Computed values

CoNi3Se2S2 [Cmm2], 1 + 1 superlattice by PET-OMat-S (machine-learned potential) → E_form -0.31 eV/atom
MgCdGe2P4 [R3m], 1 + 1 superlattice by r2SCAN → atomic volume 22.8 Å^3/atom
Be4CoAl [F-43m] by PET-OMat-S (machine-learned potential) → aggregate compressional wave velocity V_P 9.459 km/s, S-wave velocity of the polycrystalline material 6.180 km/s, θ_D^el 974.9 K
MoWO6 [P3], 2 + 2 superlattice by r2SCAN → theoretical VBM–CBM gap 2.43 eV